{"compound": "zinc-blende BAs", "space_group": "F4̄3m, #216", "system": "migration of the Mo interstitial, net charge 0", "method": "r2SCAN", "remark": "In r2SCAN the search met a form with two or more host atoms on other elements' sites, 2.7 eV under the path's top", "migration barrier (in all three dimensions) [eV]": 3.54}
{"compound": "fcc Ag", "space_group": "Fm3̄m, #225", "system": "Ag-vacancy-assisted migration of Ag-site Re", "method": "r2SCAN", "remark": "The lowest form has the vacancy as far from the guest as the definition allows, so they may repel, and be kept together only by the definition", "migration barrier (in all three dimensions) [eV]": 1.06, "top of the highest hop in which the guest moves [eV]": 1.06, "activation energy of diffusion [eV]": 1.90, "vacancy formation energy [eV]": 0.86, "solute-vacancy binding energy (positive if they attract) [eV]": 0.02}
{"compound": "diamond-cubic C", "system": "C-vacancy-assisted migration of C-site Sb, singly negative", "method": "CCSD(T) embedded in RPA+", "remark": "r2SCAN's barrier changed by -0.91 eV from the smaller supercell to the larger, so it may not be converged in the cell's size; r2SCAN's value in the smaller cell, where this and the later corrections are taken, differs from the larger cell's by 0.60 eV; HSE06's own value at that k-point differs by 0.70 eV from that with the cell's usual sampling, so the defect's levels disperse or its state differs; The program warned of gap_may_close; this method missed its lab check", "migration barrier (in all three dimensions) [eV]": 10.24}
{"compound": "θ-Al₂O₃", "system": "migration of the Ru interstitial, singly positive, unpaired electrons: 1", "method": "RPA+ on r²SCAN's orbitals", "remark": "this method missed its lab check", "migration barrier (along [0 1 0]) [eV]": 0.73}
{"compound": "hexagonal La₂O₃", "space_group": "P3̄m1, #164", "system": "migration of the Ge interstitial, net charge +4", "method": "r2SCAN", "remark": "The lowest form's or the saddle's largest moves, in the smaller cell and then in HSE06, add up to over 0.8 Å, so HSE06's value is less sure", "migration barrier (within the (0 0 1) plane) [eV]": 1.52, "upper bound on the migration barrier (in all three dimensions) [eV]": 2.56}
{"compound": "rutile TiO₂", "system": "O vacancy hopping, doubly positive", "method": "r2SCAN", "remark": "not checked against measurements", "migration barrier (one hop, over the shortest distance, 2.54 Å) [eV]": 0.76}
{"compound": "zinc-blende GaAs", "space_group": "F4̄3m, #216", "system": "migration of the vanadium interstitial, doubly positive, unpaired electrons: 3", "method": "r2SCAN", "migration barrier (in all three dimensions) [eV]": 1.44}
{"compound": "diamond-cubic Si", "system": "migration of the Co interstitial, singly positive, unpaired electrons: 2", "method": "r2SCAN", "migration barrier (in all three dimensions) [eV]": 0.63}
{"compound": "HfO2", "system": "Ti migration by the interstitial mechanism, polar orthorhombic, charge +2, unpaired electrons: 2", "method": "HSE06", "remark": "r2SCAN's barrier changed by +0.40 eV from the smaller supercell to the larger, so it may not be converged in the cell's size; If the spin changes on the way, to 0 unpaired electrons, the barrier in r2SCAN could be as low as 2.57 eV; In earlier runs, with structures that HSE06 relaxed itself, its barrier was 2.74 eV, so r2SCAN's may not suit this or the later methods; this method missed its lab check", "migration barrier (along [0 0 1]) [eV]": 2.94}
{"compound": "β-Si₃N₄", "space_group": "P6₃/m, #176", "system": "migration of the Br interstitial, singly positive", "method": "r2SCAN", "migration barrier (along [0 0 1]) [eV]": 0.29}
{"compound": "rubidium lithium molybdenum oxide RbLiMo₃O₁₀", "space_group": "Pnma, #62", "system": "Li vacancy hopping, ion charge: 1, path: the easiest", "method": "r²SCAN on a learned potential's paths", "migration barrier [eV]": 1.18}
{"compound": "rock-salt TaC", "space_group": "Fm3̄m, #225", "system": "Ta-vacancy-assisted migration of Ta-site In", "method": "r2SCAN", "migration barrier (in all three dimensions) [eV]": 5.28, "top of the highest hop in which the guest moves [eV]": 1.61}
{"compound": "CdTe", "system": "Cl migration by the interstitial mechanism, zinc-blende, charge +1", "method": "HSE06", "remark": "this method missed its lab check", "migration barrier (in all three dimensions) [eV]": 0.66}
{"compound": "ordered zinc-blende Si₀.₅Ge₀.₅", "space_group": "F4̄3m, #216", "system": "migration of the S interstitial, net charge 0", "method": "r2SCAN", "remark": "The program warned of excitonic_instability at the lowest form or on the highest hop, so an electronic state may not be the lowest; At the highest saddle the closed shell isn't the lowest electronic state", "migration barrier (in all three dimensions) [eV]": 1.61}
{"compound": "BiSb₃Te₆", "space_group": "R3̄m, #166", "system": "Te vacancy hopping, ion charge: -2, path: the easiest", "method": "r²SCAN+rVV10 on a learned potential's paths", "migration barrier [eV]": 1.00}
{"compound": "rutile SnO₂", "space_group": "P4₂/mnm, #136", "system": "migration of the K interstitial, singly positive", "method": "HSE06", "migration barrier (along [0 0 1]) [eV]": 0.00}
{"compound": "Sr3La(CN2)2F5", "space_group": "Cm", "system": "F migration by the vacancy mechanism, charge: -1, path: the easiest", "method": "HSE06 on a learned potential's paths", "migration barrier [eV]": 0.64}
{"compound": "InGaZnO4", "system": "Ca migration by the interstitial mechanism, ordered crystalline, charge +2", "method": "r2SCAN", "remark": "this method missed its lab check", "migration barrier (along [0 1 0]) [eV]": 1.50}
{"compound": "L12 TiAl3", "space_group": "Pm-3m", "system": "Al migration by the interstitial mechanism, path: the easiest", "method": "r²SCAN on a learned potential's paths", "migration barrier [eV]": 0.11}
{"compound": "α-quartz GeO₂", "space_group": "P3₁21, #152", "system": "migration of the As interstitial, triply positive", "method": "HSE06", "migration barrier (along [0 1 0]) [eV]": 0.92}
{"compound": "zinc-blende ZnTe", "system": "migration of the H interstitial, singly positive", "method": "RPA+ on HSE06's orbitals", "remark": "this method missed its lab check", "migration barrier (in all three dimensions) [eV]": 0.54}
{"compound": "GaN", "system": "Hf migration by the interstitial mechanism, wurtzite, charge +2", "method": "HSE06", "remark": "In r2SCAN a form with the displaced host atom further from the guest, or the host further rearranged, lies up to 0.1 eV below the lowest compact form; this method missed its lab check", "migration barrier (within the (0 0 1) plane) [eV]": 1.96}
{"compound": "rhombohedral YOF", "space_group": "R3̄m, #166", "system": "Y-vacancy-assisted migration of Y-site Ti, doubly negative", "method": "r2SCAN", "remark": "In r2SCAN the search met a form with two or more host atoms on other elements' sites, 2.3 eV under the path's top; The lowest form's or the saddle's largest moves, in the smaller cell and then in HSE06, add up to over 0.8 Å, so HSE06's value is less sure", "migration barrier (within the (0 0 1) plane) [eV]": 3.37, "upper bound on the migration barrier (in all three dimensions) [eV]": 4.51}
{"compound": "Y2O3", "system": "H migration by the interstitial mechanism, bixbyite, charge +1", "method": "RPA+ on HSE06's orbitals", "remark": "this method missed its lab check", "migration barrier (in all three dimensions) [eV]": 1.03}